3C-silicon carbide (F-43m, cubic), substitutional Gd impurity at the Si site (Gd<sub>Si</sub>), charge state -1, free-carrier scattering neglected by PBEsol (partly with r²SCAN force constants) + T-matrix and Boltzmann transport (remark: the same calculation in r2SCAN missed its lab check on dopants that give free carriers; the defect's scattering is probably a little low; from a small supercell, whose images affect the defect strongly) -> n<sub>defect</sub> for a 10% reduction in κ<sub>L</sub> at 300 K 1.9e+18 cm^-3, n<sub>defect</sub> for a 50% reduction in κ<sub>L</sub> at 300 K 3.7e+19 cm^-3